Simulation summary

Within r2SCAN with a full core hole, an O atom (neighbours Ga at 1.90 Å (which has 4 O), Ga at 2.06 Å (5 O), In at 2.17 Å (5 O), In at 2.27 Å (5 O); 3.26 Å from the defect) at an O vacancy (charge +2; the missing O was bonded to 1 In, 1 Ga and 2 Zn; nearest metals Zn at 2.1 Å, Zn at 2.2 Å, Ga at 2.2 Å, In at 2.3 Å and Ga at 2.9 Å) in amorphous InGaZnO4 (cooled at 3 K/ps) (1 eV broadening, energy scale calibrated to ZnO's measured peak) (remark: not checked against measurements; a learned potential made the glass) is found to have an oxygen K-edge photoabsorption cross section at peak 1 of 3 of 1.08 Mb, an O K-edge absorption cross section at the 2nd of 3 peaks of 0.93 Mb and an O K-edge NEXAFS cross section at the 3rd of 3 maxima of 0.44 Mb.
An O atom (neighbours Zn at 1.91 Å (which has 4 O), Zn at 1.93 Å (4 O), In at 2.09 Å (6 O)) in amorphous In-Ga-Zn-O (In:Ga:Zn = 1:1:2) (sample 3, generated by quenching, no defect introduced, smeared by 1 eV, energy axis anchored to the peak position measured for ZnO) was studied in r2SCAN with half a core hole (remark: not checked against measurements; a learned potential made the glass), where its oxygen K-edge photoabsorption cross section at peak 1 of 3 equals 1.08 Mb, its O K-edge absorption cross section at the 2nd of 3 peaks equals 0.98 Mb and its O K-edge NEXAFS cross section at the 3rd of 3 maxima equals 0.75 Mb.
An O atom (neighbours Ga at 1.85 Å (which has 4 O), Zn at 2.03 Å (4 O), In at 2.13 Å (5 O); 3.26 Å from the defect) at an O vacancy (charge +2; the missing O was bonded to 3 In; nearest metals In at 2.3 Å, In at 2.5 Å, In at 3.0 Å, In at 3.2 Å and In at 3.3 Å) in amorphous In-Ga-Zn-O (In:Ga:Zn = 5:1:6) (1 eV broadening applied, energy calibrant: measured ZnO peak) was studied in LAK with a full core hole on r2SCAN geometries (remark: not checked against measurements; a learned potential made the glass; includes a lasting rearrangement of the glass), where its oxygen K-edge photoabsorption cross section at peak 1 of 2 equals 1.00 Mb and its O K-edge absorption cross section at the 2nd of 2 peaks equals 0.76 Mb.
Within LAK with a full core hole on r2SCAN geometries, an O atom (neighbours Zn at 1.92 Å (which has 4 O), Ga at 1.95 Å (5 O), In at 2.19 Å (5 O), In at 2.22 Å (6 O)) in amorphous In-Ga-Zn-O (In:Ga:Zn = 1:2:1) (sample 3, generated by quenching, no defect introduced, smeared by 1 eV, energy axis anchored to the peak position measured for ZnO) (remark: not checked against measurements; a learned potential made the glass) is found to have an oxygen K-edge photoabsorption cross section at peak 1 of 2 of 1.01 Mb and an O K-edge absorption cross section at the 2nd of 2 peaks of 0.85 Mb.
An O atom (neighbours Zn at 1.91 Å (which has 4 O), In at 2.10 Å (5 O), Zn at 2.19 Å (5 O), In at 2.34 Å (6 O)) in amorphous In-Ga-Zn-O (In:Ga:Zn = 5:1:3) (sample 4, generated by quenching, no defect introduced, smeared by 1 eV, energy axis anchored to the peak position measured for ZnO) was studied in r2SCAN with a full core hole (remark: not checked against measurements; a learned potential made the glass), where its oxygen K-edge photoabsorption cross section at peak 1 of 4 equals 0.91 Mb, its O K-edge absorption cross section at the 2nd of 4 peaks equals 0.65 Mb, its O K-edge NEXAFS cross section at the 3rd of 4 maxima equals 0.55 Mb and its photoabsorption cross-section σ at O K-edge peak 4 of 4 equals 0.50 Mb.
An O atom (of a hydroxyl; neighbours Ga at 1.90 Å (which has 4 O), Ga at 2.15 Å (5 O); H at 0.970 Å; 0.97 Å from the defect) at interstitial H (charge +1; as a hydroxyl; nearest metals Ga at 2.4 Å, Ga at 2.6 Å, Ga at 2.6 Å, Ga at 3.1 Å and Ga at 3.4 Å) in Ga$_2$O$_3$ with an amorphous structure (1 eV broadening applied, energy calibrant: measured ZnO peak) was studied in LAK with a full core hole on r2SCAN geometries (remark: not checked against measurements; a learned potential made the glass; includes a lasting rearrangement of the glass), where its oxygen K-edge photoabsorption cross section at peak 1 of 2 equals 1.77 Mb and its O K-edge absorption cross section at the 2nd of 2 peaks equals 0.94 Mb.
An O atom (neighbours In at 2.06 Å (which has 5 O), In at 2.13 Å (5 O), In at 2.21 Å (5 O), In at 2.45 Å (5 O); 2.4 Å from the defect) at an O vacancy (charge +2; the missing O was bonded to 2 In and 2 Ga; nearest metals Ga at 2.2 Å, In at 2.3 Å, In at 2.5 Å, Ga at 2.8 Å and Zn at 3.3 Å) in amorphous In-Ga-Zn-O (In:Ga:Zn = 4:1:1) (1 eV broadening applied, energy calibrant: measured ZnO peak) was studied in r2SCAN with half a core hole (remark: not checked against measurements; a learned potential made the glass; includes a lasting rearrangement of the glass), where its oxygen K-edge photoabsorption cross section at peak 1 of 5 equals 1.20 Mb, its O K-edge absorption cross section at the 2nd of 5 peaks equals 0.80 Mb, its O K-edge NEXAFS cross section at the 3rd of 5 maxima equals 0.73 Mb, its photoabsorption cross-section σ at O K-edge peak 4 of 5 equals 0.59 Mb and its photoabsorption cross-section σ at O K-edge peak 5 of 5 equals 0.55 Mb.
The mean spectrum of 32 random O atoms in amorphous In-Ga-Zn oxide (In:Ga:Zn = 2:2:1) (defect-free, 1 eV broadening, energy scale calibrated to ZnO's measured peak) was studied in LAK with a full core hole on r2SCAN geometries (remark: not checked against measurements; a learned potential made the glass), where its absorption cross-section at the only O K-edge peak equals 0.91 Mb.